Calculations on Si on Al's site next to Zr on Al's site in wurtzite AlN (space group P63mc) (charge +1, spin 1/2, about C1 symmetry, nucleus: Al with 4 N at 1.88 to 1.90 Å, 3.28 Å from the atom with the most spin) with PBEsol on HSE06 geometries (remark: the isotropic part lacks core polarization) yield an isotropic ²⁷Al hyperfine coupling a of 8.16 MHz and an axial ²⁷Al hyperfine coupling b (A∥ = a + 2b) of 1.09 MHz.
Calculations on N on O's site next to Si on Al's site in θ-Al2O3 (space group C2/m) (charge +1, spin 1/2, on the Al site with 4 O at a mean 1.77 Å and the O site with 3 Al at a mean 1.79 Å, about C1 symmetry, nucleus: Al with 3 O at 1.74 to 1.78 Å and 1 N at 1.86 Å, 1.86 Å from the atom with the most spin) with PBEsol on HSE06 geometries (remark: the isotropic part lacks core polarization) yield an isotropic ²⁷Al hyperfine coupling a of -25.7 MHz and an axial ²⁷Al hyperfine coupling b (A∥ = a + 2b) of -0.60 MHz.